DFT results

formula  theory  remark  distance to the nearest Ru atom (at its lowest site) [Å]  height above the clean surface's outermost atom (at its lowest site) [Å]  Bader charge (at its lowest site) [e]  magnitude of its Hirshfeld spin moment (at its lowest site) [μB]
lone W adatom on the Au-alloyed Ru(0001) surface, with Au in 25% of top-layer sites  r2SCAN+rVV10  the slab's magnetism may be an artefact; the added element's arrangement is assumed  2.33  1.36  0.59  0.00